| Formula | System | Theory | Remark | log₁₀ of the first-order rate constant for reaction from the adsorbed state, in s⁻¹, at 400 °C |
|---|---|---|---|---|
| α-quartz SiO2(10-10) with 7.6 vicinal silanols per nm² | reaction O-H* + AlMe3 → O-AlMe2* + CH4 (first ligand exchange), 1.31 nm² cell | transition-state theory on ωB97M-V//r²SCAN+rVV10 | r2SCAN+rVV10 missed its lab check on barriers | 8.6 |